Calculated properties

According to r²SCAN+rVV10, N/Rh(111) with 5.4 N atoms nm⁻² adsorbed on the originally clean surface (0.75 nm² supercell) (remark: r2SCAN+rVV10's magnetism here may be an artefact) has a no. of broken back bonds (whole cell) of 0.

According to r²SCAN+rVV10, initially bare tetragonal SrTiO3(001), SrO-ended, after replacing 2.5 O per nm² by S (1.21 nm² cell) has a no. of broken back bonds (whole cell) of 0.

At the r²SCAN+rVV10 level, Ge(110):H with one H on every top-layer Ge atom, after uptake of 0.7 HCl per nm² (1.36 nm² supercell) (remark: a rebuilt layer, which a real surface needn't reach) shows a no. of broken back bonds (whole cell) of 1.

At the r²SCAN+rVV10 level, initially bare m-HfO2(-111) after adsorption of 5.3 HCl/nm² (1.31 nm² supercell) (remark: a rebuilt layer, which a real surface needn't reach) shows a no. of broken back bonds (whole cell) of 6.